First-principles data

When gaseous SbMe2(iPr) (name: isopropyldimethylantimony) is calculated with binary-encounter-Bethe (BEB) theory on Hartree-Fock orbitals with an ωB97M-V threshold (remark: not checked against measurements), the total electron-impact ionization cross section Q_ion(70 eV) is 18.8 Å², the total electron-impact ionization cross section Q_ion(100 eV) is 18.0 Å², the total electron-impact ionization cross section Q_ion(200 eV) is 13.8 Å², the total electron-impact ionization cross section Q_ion(500 eV) is 7.90 Å² and the total electron-impact ionization cross section Q_ion(1000 eV) is 4.74 Å².

When silver on a lattice site (AgSi) in Si-I (charge +1, defect conc. 1E20 cm-3, w/o free-carrier scattering) is calculated with HSE06 (partly with r2SCAN force constants) + T-matrix and Boltzmann transport (remark: the same calculation in r2SCAN missed its lab check on dopants that give free carriers; rough, as its electronic state depends on the k-points; rough, as an atom is too loosely held to be harmonic; the force constants are rough), the average defect scattering rate of 1 THz phonons from mass contrast alone is 0.24 ns⁻¹, the average defect scattering rate of 1.5 THz phonons from mass contrast alone is 1.6 ns⁻¹, the average defect scattering rate of 2 THz phonons from mass contrast alone is 8.3 ns⁻¹, the average defect scattering rate of 3 THz phonons from mass contrast alone is 240 ns⁻¹, the average defect scattering rate of 4 THz phonons from mass contrast alone is 91 ns⁻¹ and the average defect scattering rate of 6 THz phonons from mass contrast alone is 57 ns⁻¹.

When the gas-phase abstraction SiH(N(CH3)2)3 + H → Si(N(CH3)2)3 + H2 is calculated with ωB97X-D3(BJ), the second-product H–H separation for the newly formed bond is 0.76 Å and the Mayer bond order (MBO) of the H–H bond formed in the second product is 1.00.

We ran HISS + transition-state theory with r2SCAN prefactors on interstitial hydrogen in amorphous indium gallium zinc oxide (In:Ga:Zn = 2:3:1) (remark: a learned potential made the glass; the activation energy is too high, to judge by measurements) and found that its standard deviation among samples of the activation energy of the defect diffusivity D, charge +1, 100 to 400 °C is 0.13 eV.

We ran B2GP-PLYP-D3(BJ)//ωB97X-D3(BJ) on the polar dissociation of an isolated RuFCl3 molecule to RuCl3⁺ and F⁻ by electron impact (remark: not checked against measurements; a ground state's spin is unsure) and found that its 0 K thermochemical limit for the reaction is 9.23 eV.

When a free-standing (100) film of 4 cation layers cut from polar orthorhombic (Pca21) HfO2 (polar axis c, with 2 × (O replaced by 2 F) on each face per 25 Å² cell) is calculated with HSE06 on r2SCAN+rVV10 geometries (remark: this method missed its lab check; the k-mesh can miss a band edge), the depth of the bulk valence band maximum below the average of the two surface vacuum levels is 10.36 eV.

We ran r2SCAN + T-matrix on tungsten at the boron position (WB) in cubic BN (uncharged, spin magnetic moment 1 μB) (remark: not checked against measurements; leaves out scattering by the defect's spin or reorientation; the force constants are rough) and found that its resonant frequency of phonon–defect scattering is 2.8 THz.

When rutile-phase TiO2 ((111) film strained to take up 25% of its lattice mismatch with IrO2, single-domain C2/m phase, ideal rutile frame with a ≤ b, at 0 K and constant strain) is calculated with LDA (remark: the same calculation in r2SCAN+rVV10 missed its lab check; undoped rutile TiO2 comes out much too soft), the mean static dielectric constant ε0 is 281, the static relative permittivity along the film normal is 304, the static dielectric constant along a is 229, the total (electronic + ionic) dielectric constant along b is 229 and the c-axis static κ is 387.

When the reaction AlH(CH3)2(g) + SiH2Cl2(g) → AlH(SiHCl2)(CH3)(g) + CH4(g) is calculated with CCSD(T)//ωB97X-D3(BJ) (remark: not checked against measurements), the enthalpy barrier at 298 K with respect to the free reactants on the singlet potential energy surface is 133.2 kJ mol⁻¹.

We ran PBEsol ΔSCF on r2SCAN+rVV10 geometries on a Mo atom (bonded to 2 O and 2 Cl, and to N of the surface) of intact adsorbed MoO2Cl2 on clean cubic TaN(100) in a distorted geometry (adsorbate coverage of 0.65 per nm²) (remark: not checked against measurements; the thin slab distorts; the surface is metastable, as it has a lower form; the slab is probably too thin, so it may be 0.4 eV off; less sure for a transition metal in a compound) and found that its EB(Mo 3d5/2) + Φ(adsorbate-free surface) − EB(Mo 3d5/2, Mo bonded to 2 O and 2 Cl in MoO2Cl2 gas) is -7.06 eV.

We ran PBEsol ΔSCF on r2SCAN+rVV10 geometries on a surface Ru atom (bonded to 9 Ru, and to I and Hf of the adsorbate; 1.1 Å below the adsorbate-free surface's top heavy atom; one of 2 alike) beside intact adsorbed HfI4 on Ru(0001), with a quarter layer of O in hcp hollows (2×2) (coverage 0.99 per nm²) (remark: its lab check passed, but had no case like this; partly dissociated, with a bond stretched by over 18%; a bond of the surface opens) and found that its Ru 3d5/2 BE (vs. EF, one-point calibration to experiment) is 279.74 eV and its Ru 3d5/2 BE shift from the substrate signal is -0.25 eV.

We ran rev-vdW-DF2 on a substitutional tantalum impurity on a host site 4.5 Å below the stepped (211) face of rhodium and found that its Δz of Ta from the topmost clean-surface atoms (positive outward) is -4.53 Å, its off-site displacement of Ta is 0.02 Å, its closest tantalum–rhodium contact distance is 2.68 Å, its q_Bader(Ta) is 1.44 e and its max. host atom displacement is 0.06 Å.